Simulation summary

formula	space group	case	method	remark	result
Ir2CoZn	-	(110) film, about 8 Å thick	PBEsol+DMFT	-	largest screened d-shell local moment in the paramagnetic phase 0.878 Bohr magnetons; max. d-shell μ$_{inst}$ 1.616 Bohr magnetons; QP mass enhancement 1.631
V-Ni compound VNi$_3$	Pmmn	(100) surface plane, film 8.1 angstroms in thickness	DFT-HSE06	-	workfunction 4.84 eV
Fe-Ir-Al compound FeIr$_4$Al$_3$	P4/mmm	neutral iron-on-aluminum antisite defect (site 3 of 3), 32-atom supercell, referenced to the pure elements	DFT-HSE06	doubtful: it includes the strain energy of another functional's geometry	defect formation enthalpy ΔH$_f$ 1.47 eV
hafnium copper silicide (Hf$_3$Cu$_4$Si$_4$)	C2/m	indium substitutional on silicon (3-fold site), 1-in-12 replacement	PET-OMAD-S (machine-learned potential)	-	substitution energy 1.77 eV
L12 TiAl3	Pm-3m	Ag substituting for Ti, 1 in 8	DFT (LDA)	doubtful: it includes the strain energy of another functional's geometry	substitution energy 1.96 eV
FeNi5Ga2	I4/mmm	-	DFT-PBEsol	-	density of electronic states g(E) within roughly 0.2 eV on either side of the Fermi level 0.510 states/eV per atom; spin polarisation of the electronic states near the Fermi level -13.20 %; Voigt–Reuss–Hill shear modulus 80.42 GPa; VRH Young's modulus 212.6 GPa; elastic stiffness coefficient c$_{11}$ 285.2 GPa; elastic stiffness coefficient c$_{12}$ 130.1 GPa
Mg-Au-Ga compound MgAu$_8$Ga$_2$	C2/m	(110) surface plane, film 7.7 angstroms in thickness	DFT-r2SCAN	doubtful: it includes the strain energy of another functional's geometry	surface energy γ 0.86 J/m^2
B2 SmTl	-	-	DFT-PBEsol	-	density of electronic states g(E) within roughly 0.2 eV on either side of the Fermi level 5.050 states/eV per atom; average v$_F$ 0.774 10⁵ m/s; spin polarisation of the electronic states near the Fermi level 88.39 %; largest on-site spin moment 5.735 Bohr magnetons
niobium platinum boride (NbPtB)	Cmcm	gallium substitutional on boron, 1-in-10 replacement	r2SCAN+D3(BJ)	-	substitution energy 2.37 eV
Al$_3$PAsSb	C222$_1$	(110) surface plane, film 11.0 angstroms in thickness	MACE-MPA-0 (machine-learned potential)	-	surface energy γ 0.97 J/m^2
stannite Cu2CdGeSe4	I-42m	Na substituting for Ge, 1 in 4	DFT-PBEsol	-	substitution energy 0.80 eV
manganese silicide (Mn$_{11}$Si$_5$)	Pm-3m	-	MS-B86bl	-	density of electronic states g(E) within roughly 0.4 eV on either side of the Fermi level 0.641 states/eV per atom; spin polarisation of the electronic states near the Fermi level -51.35 %; largest on-site spin moment 1.568 Bohr magnetons